Calculations on PtCu6 in R-3 (on the lattice of NiCu6) with PET-OMat-S (machine-learned potential) yield a shear modulus (Hill average) of 62.59 GPa, a Young's modulus (Hill average) of 171.6 GPa, an elastic constant C11 of 331.1 GPa, an elastic constant C12 of 175.9 GPa, an elastic constant C13 of 153.7 GPa and an elastic constant C33 of 358.1 GPa.

With r2SCAN, we obtain for InPS2Se2 in P1 a shear modulus (Hill average) of 12.21 GPa, a Young's modulus (Hill average) of 30.55 GPa, a Poisson's ratio (Hill average) of 0.251, a longitudinal speed of sound in a polycrystal of 3.120 km/s and a transverse speed of sound in a polycrystal of 1.799 km/s.

With PBEsol, we obtain for WMn2GaB4 in Pmmm a shear modulus (Hill average) of 122.4 GPa, a Young's modulus (Hill average) of 315.1 GPa, a Poisson's ratio (Hill average) of 0.287, a longitudinal speed of sound in a polycrystal of 6.623 km/s, a transverse speed of sound in a polycrystal of 3.620 km/s and an elastic Debye temperature of 577.0 K.

With MEAM (force field), we obtain for Fe6Co2MnNi in I4mm (I4mm order with 71% unlike pairs) a shear modulus (Hill average) of 72.04 GPa, a Young's modulus (Hill average) of 191.1 GPa, a highest zone-centre vibration of the computed cell of 293.5 cm⁻¹, an energy relative to the P4mm order with 0% unlike pairs of -6.654 meV/atom, a Poisson's ratio (Hill average) of 0.326 and a longitudinal speed of sound in a polycrystal of 5.897 km/s.

With MACE-MPA-0 (machine-learned potential), we obtain for silver zinc tin sulfide in Aem2 a shear modulus (Hill average) of 14.36 GPa, a Young's modulus (Hill average) of 39.33 GPa, a highest zone-centre vibration of the computed cell of 333.5 cm⁻¹, an energy relative to the I-42m order of -0.236 meV/atom, a Poisson's ratio (Hill average) of 0.370 and a longitudinal speed of sound in a polycrystal of 3.876 km/s.

Calculations on CdHgZn3Te5 in R3m with MACE-MPA-0 (machine-learned potential) yield a shear modulus (Hill average) of 16.15 GPa, a Young's modulus (Hill average) of 42.71 GPa, an elastic constant C11 of 65.06 GPa, an elastic constant C12 of 29.00 GPa, an elastic constant C13 of 24.38 GPa and an elastic constant C33 of 75.52 GPa.

With SevenNet-l3i5+D3(BJ) (machine-learned potential), we obtain for Na2Bi2O2SSe in P4mm a shear modulus (Hill average) of 26.74 GPa, a Young's modulus (Hill average) of 71.64 GPa, an elastic constant C11 of 122.7 GPa, an elastic constant C12 of 63.42 GPa, an elastic constant C13 of 49.07 GPa and an elastic constant C33 of 106.1 GPa.

With PET-OMAD-S (machine-learned potential), we obtain for PbSi4 in Imm2 a shear modulus (Hill average) of 35.89 GPa, a Young's modulus (Hill average) of 91.59 GPa, a Poisson's ratio (Hill average) of 0.276, a longitudinal speed of sound in a polycrystal of 5.036 km/s, a transverse speed of sound in a polycrystal of 2.802 km/s and an elastic Debye temperature of 325.6 K.

With rev-vdW-DF2, we obtain for SnTiBr6 in C2/m (on the lattice of SnZrBr6) a shear modulus (Hill average) of 7.84 GPa, a Young's modulus (Hill average) of 19.38 GPa and a Poisson's ratio (Hill average) of 0.236.

With SevenNet-l3i5 (machine-learned potential), we obtain for KHgCl3 in Pm-3m a shear modulus (Hill average) of 9.28 GPa, a Young's modulus (Hill average) of 25.01 GPa, an elastic constant C11 of 44.78 GPa, an elastic constant C12 of 18.80 GPa, an elastic constant C44 of 7.38 GPa and a Poisson's ratio (Hill average) of 0.348.

With PET-OMat-S (machine-learned potential), we obtain for Hf2ZrPd4Ge2Si2 in Immm a shear modulus (Hill average) of 71.00 GPa, a Young's modulus (Hill average) of 185.1 GPa, a Poisson's ratio (Hill average) of 0.303, a longitudinal speed of sound in a polycrystal of 5.073 km/s, a transverse speed of sound in a polycrystal of 2.696 km/s and an elastic Debye temperature of 351.5 K.

Calculations on Fe4Pt3Ni in C2/m with PET-OMat-S (machine-learned potential) yield a shear modulus (Hill average) of 84.30 GPa, a Young's modulus (Hill average) of 217.7 GPa, a Poisson's ratio (Hill average) of 0.291, a longitudinal speed of sound in a polycrystal of 4.599 km/s, a transverse speed of sound in a polycrystal of 2.497 km/s and an elastic Debye temperature of 349.9 K.

Calculations on SmNiSi in I41md with MACE-MPA-0 (machine-learned potential) yield a shear modulus (Hill average) of 33.90 GPa, a Young's modulus (Hill average) of 90.82 GPa, an elastic constant C11 of 128.1 GPa, an elastic constant C12 of 66.66 GPa, an elastic constant C13 of 80.08 GPa and an elastic constant C33 of 142.6 GPa.

Calculations on SrGa2P2 in P63/mmc with PBEsol yield a shear modulus (Hill average) of 46.43 GPa, a Young's modulus (Hill average) of 112.8 GPa, an elastic constant C11 of 129.6 GPa, an elastic constant C12 of 37.47 GPa, an elastic constant C13 of 33.92 GPa and an elastic constant C33 of 124.7 GPa.

Calculations on Pt3Si4 in C2/m with MACE-MPA-0 (machine-learned potential) yield a shear modulus (Hill average) of 36.68 GPa, a Young's modulus (Hill average) of 102.7 GPa, an elastic constant C11 of 191.4 GPa, an elastic constant C12 of 154.4 GPa, an elastic constant C13 of 123.4 GPa and an elastic constant C33 of 390.0 GPa.

Calculations on Nb4Au in Fmmm with PET-OMAD-S (machine-learned potential) yield a shear modulus (Hill average) of 37.85 GPa, a Young's modulus (Hill average) of 105.3 GPa, a Poisson's ratio (Hill average) of 0.391, a longitudinal speed of sound in a polycrystal of 4.408 km/s, a transverse speed of sound in a polycrystal of 1.865 km/s and an elastic Debye temperature of 242.5 K.

With SevenNet-l3i5 (machine-learned potential), we obtain for Heusler Co2MnGa in Fm-3m a shear modulus (Hill average) of 52.43 GPa, a Young's modulus (Hill average) of 143.4 GPa, an energy relative to the P4/mmm (form 1) structure of -118.6 meV/atom, a Poisson's ratio (Hill average) of 0.367, a longitudinal speed of sound in a polycrystal of 5.390 km/s and a transverse speed of sound in a polycrystal of 2.467 km/s.

With SevenNet-l3i5 (machine-learned potential), we obtain for Ga7As4Sb3 in R3 (on the lattice of In7As4Sb3) a shear modulus (Hill average) of 21.12 GPa, a Young's modulus (Hill average) of 46.29 GPa, an elastic constant C11 of 48.66 GPa, an elastic constant C12 of 5.25 GPa, an elastic constant C13 of 3.12 GPa and an elastic constant C33 of 51.50 GPa.

With MACE-MPA-0 (machine-learned potential), we obtain for RbNa2AgO2 in I4/mmm a shear modulus (Hill average) of 8.95 GPa, a Young's modulus (Hill average) of 24.62 GPa, an elastic constant C11 of 50.60 GPa, an elastic constant C12 of 19.72 GPa, an elastic constant C13 of 24.13 GPa and an elastic constant C33 of 63.65 GPa.

With PET-OMat-S (machine-learned potential), we obtain for Pb6CdS7 in I4/mmm a shear modulus (Hill average) of 22.68 GPa, a Young's modulus (Hill average) of 57.59 GPa, an elastic constant C11 of 78.69 GPa, an elastic constant C12 of 43.65 GPa, an elastic constant C13 of 9.29 GPa and an elastic constant C33 of 94.14 GPa.

Calculations on Sc5Co4Pb in P4/mmm with SevenNet-l3i5 (machine-learned potential) yield a shear modulus (Hill average) of 24.46 GPa, a Young's modulus (Hill average) of 67.99 GPa, an elastic constant C11 of 167.5 GPa, an elastic constant C12 of 78.64 GPa, an elastic constant C13 of 74.98 GPa and an elastic constant C33 of 137.7 GPa.

Calculations on Zr4C2NO in P-1 with SevenNet-l3i5 (machine-learned potential) yield a shear modulus (Hill average) of 108.4 GPa, a Young's modulus (Hill average) of 281.3 GPa, a highest zone-centre vibration of the computed cell of 632.7 cm⁻¹, an energy relative to the Cmmm order of -7.630 meV/atom, a Poisson's ratio (Hill average) of 0.297 and a longitudinal speed of sound in a polycrystal of 7.416 km/s.

With SevenNet-l3i5 (machine-learned potential), we obtain for HfFeH in Pmma a shear modulus (Hill average) of 50.28 GPa, a Young's modulus (Hill average) of 137.3 GPa, a Poisson's ratio (Hill average) of 0.365, a longitudinal speed of sound in a polycrystal of 4.452 km/s, a transverse speed of sound in a polycrystal of 2.051 km/s and an elastic Debye temperature of 310.3 K.

With MACE-MPA-0 (machine-learned potential), we obtain for KRbSn2O3 in R-3m a shear modulus (Hill average) of 14.93 GPa, a Young's modulus (Hill average) of 36.68 GPa, an elastic constant C11 of 73.13 GPa, an elastic constant C12 of 17.89 GPa, an elastic constant C13 of 2.59 GPa and an elastic constant C33 of 32.12 GPa.